First-principles data

PBEsol run on rhombohedral Y4Cu2ZnGa (R-3m) finished: ΔEf = -0.35 eV per atom
rev-vdW-DF2 run on MnOsSe2 (P-4m2) finished: ΔEf = -0.02 eV per atom
SevenNet-0+D3(BJ) (machine-learned potential) run on trigonal Sr3Al3Ge2TaO14 (P321) (remark: without LO-TO splitting) finished: maximum zone-center phonon frequency (no LO-TO splitting) = 840 cm-1
PBEsol run on FeSi-type CrGe, at 9 GPa finished: DOS within ~0.2 eV of EF = 1.001 states/eV per atom, spin polarization ratio near the Fermi energy = 18.05 %, largest on-site spin moment = 0.546 μ_B
HSE06 run on tetragonal Ba5Sb2OSe (P4/mmm), on the lattice of Ba5Bi2OSe finished: mean nearest-neighbour (NN) spacing = 3.145 Å, ⟨d⟩ from the Sb site to its 9 NNs = 3.701 Å
HSEsol run on monoclinic CaNa2I4 (C2/m) finished: theoretical E_gap = 4.33 eV
r2SCAN run on AgTeS2 (Pmn21) finished: atomic volume = 24.9 A^3/atom
PBEsol run on Cr2Ru3Sn (P4/mmm) finished: total magnetic moment per atom = 0.51 μB/atom
HSE06 run on triclinic Ni4Ge (P-1) (remark: doubtful: it includes the strain energy of another functional's geometry) finished: ΔEf = -0.08 eV per atom
SCAN run on orthorhombic AuPbBi (Fddd) finished: DOS within ~0.4 eV of EF = 0.407 states/eV per atom
r²SCAN+rVV10 run on orthorhombic Mo3WTe8 (Imm2) finished: atomic volume = 25.8 A^3/atom
r2SCAN run on monoclinic Hf2ZrVMn2Si4 (Cm), +1.6% uniaxial strain along [010] finished: longest Mn–X distance (X = first-shell neighbor) = 2.387 Å, ⟨ε⊥⟩ = -0.537 %
HSE06 run on cubic La3Au3Bi4 (I-43d), at 0.5 GPa finished: theoretical E_gap = 0.77 eV
r2SCAN run on orthorhombic Sc2Hf6AsP3 (Amm2), on the lattice of Sc2Ti6AsP3 finished: mean nearest-neighbour (NN) spacing = 2.577 Å, mean first-shell distance at the Hf site = 2.783 Å
PBEsol run on monoclinic MgCdZn2O4 (Pm), +2% biaxial strain in the (010) plane, other dimensions held finished: ΔE vs. the undeformed cell = 8.219 meV per atom, average in-plane stress (σxx + σyy)/2 (tensile > 0) = 5.201 GPa
optB88-vdW run on MoSSe, 2D form (remark: doubtful) finished: IP = 6.25 eV